Compound  Symmetry  Theory  Remark  Enthalpy of formation [eV atom⁻¹]  measured
MoSeTe  No. 6  vdW-DF-C09  -  -0.41  -
titanium carbide  No. 156  PW91  doubtful: it includes the strain energy of another functional's geometry  0.00  TiC (face-centred cubic, Fm-3m): formation enthalpy = -183.8 kJ/mol (298 K)
In4NAs2Sb  No. 25  r2SCAN meta-GGA  -  -0.10  -
V6AlSiC4  No. 187  GGA-PBE  doubtful: it includes the strain energy of another functional's geometry  -0.56  -
KScHf2O6  No. 123  DFT-LDA  doubtful: it includes the strain energy of another functional's geometry  -3.25  -
Ag9CuIn2Sn4  No. 8  DFT-LDA  doubtful: it includes the strain energy of another functional's geometry  0.05  -
MnZnGeO4  Pnma  PBE+U  -  -2.01  -
BaSrZr2O6  No. 65  SevenNet-l3i5 (machine-learned potential)  -  -3.22  -